First-principles data

Crystal; Symmetry; Case; Method; Remark; Result
Ge₄La₃Pd₄; Immm, orthorhombic; (112) surface; r2SCAN; -; specific surface energy 1.12 J m-2
AsPdTl₂; R3m, rhombohedral; -; r2SCAN; -; volume 26.6 Å3/atom
NiInO3; Pnma; (121) surface; r2SCAN; -; r2SCAN-calculated energy of nondissociative adsorption of H₂ -0.11 eV
CaCu₂S₂; P3̄m1, trigonal; (101̄3) surface; r2SCAN; -; specific surface energy 0.50 J m-2
Ca7AuNb8F48; P-1; -; r2SCAN; -; E_f -3.49 eV atom⁻¹
hexagonal Laves phase CeOs₂; -; -; r2SCAN; -; "elastic shear modulus 27 GPa; modulus of elasticity 77 GPa"
BLaNi₄; P6/mmm, hexagonal; (101̄3) surface, non-spin-polarized; r2SCAN+rVV10; -; specific surface energy 2.12 J m-2
CdMg₅S₆; P31m, trigonal; -; r2SCAN; -; ion-clamped dielectric constant (r²SCAN) 3.99
D03 triiron aluminide; -; -; r2SCAN; -; volume 12.1 Å3/atom
Ni7P4; P-6m2; -; r2SCAN; -; "ρ 6.85 g/cm^3; formation energy with respect to competing phases 12 meV atom⁻¹; cohesive energy per atom 4.70 eV atom⁻¹; DOS at E_F 0.64 per eV per atom"
CoPd₁₅Se₃₂; P1̄, triclinic; -; r2SCAN; the magnetic order is undecided; "largest atom-resolved magnetic moment 1.15 μ_B; μ_0M 0.01 T; FM stabilisation energy against the most favourable competing order 0.0 meV per magnetic atom"
Mo₅O₈Sn; P2₁/c, monoclinic; -; r2SCAN+U; the magnetic order is undecided; magnetic moment 0.00 μB/atom
Ca₃Co₂O₆; R3̄c, rhombohedral; -; r2SCAN; -; "ρ 4.54 g/cm^3; formation energy with respect to competing phases 37 meV atom⁻¹; cohesive energy per atom 5.35 eV atom⁻¹"
Co₂Ir; Cmcm, orthorhombic; (021) surface; r2SCAN+rVV10; -; work function φ 4.51 eV
ordered Cd₀.₂₅Zn₀.₇₅Te; P4̄3m, cubic; -; r2SCAN with spin-orbit coupling; -; valence-band-edge valley splitting calculated with r²SCAN 0.000 meV
Sc4GeS3; I4/mmm; -; r2SCAN+rVV10; -; "ρ 3.94 g/cm^3; formation energy with respect to competing phases -6 meV atom⁻¹; cohesive energy per atom 5.66 eV atom⁻¹; DOS at E_F 0.36 per eV per atom"
AsNa₃Se₃; P2₁3, cubic; -; r2SCAN; -; magnetic moment 0.00 μB/atom
uranium tetraboride (UB₄); P4/mbm, tetragonal; -; r2SCAN; -; "largest atom-resolved magnetic moment 1.85 μ_B; μ_0M 0.00 T; Fermi-level spin polarization magnitude 0.00 %; FM stabilisation energy against the most favourable competing order -47 meV per magnetic atom"
HfSc₂Se₄; Cmmm, orthorhombic; (201) surface; r2SCAN; -; specific surface energy 0.46 J m-2
GaN₂PdTi₆; Amm2, orthorhombic; -; r2SCAN; -; magnetic moment 0.00 μB/atom
BaLiSb; P6₃/mmc, hexagonal; temperature: 300; Boltzmann equation in r2SCAN; -; "isotropic average of the lattice thermal conductivity tensor at 300 K (Boltzmann transport, r2SCAN meta-GGA) 3.52 W/(m·K); lattice contribution to the thermal conductivity along the least conducting axis at 300 K, calculated by solving the BTE with the r²SCAN functional 3.16 W/(m·K); ratio of maximum to minimum directional lattice thermal conductivity at 300 K from the Boltzmann transport equation with the r2SCAN functional 1.17; mean phonon Γ/ω at 300 K (r2SCAN BTE) 0.83 %; off-diagonal share of the lattice thermal conductivity at 300 K from r2SCAN Boltzmann transport 1.21 %"
As₄Ni₃Th₃; I4̄3d, cubic; -; r2SCAN; +2.32 eV on another face; r²SCAN ΔE_ads(C) 2.58 eV
CeHgO₈V₂; I4̄m2, tetragonal; -; r2SCAN; -; O vacancy formation energy E_vac at the surface 2.77 eV
Fe₃Ge₂Zr; P6/mmm, hexagonal; -; r2SCAN; -; "ρ 7.66 g/cm^3; formation energy with respect to competing phases 85 meV atom⁻¹; cohesive energy per atom 4.84 eV atom⁻¹; DOS at E_F 0.24 per eV per atom"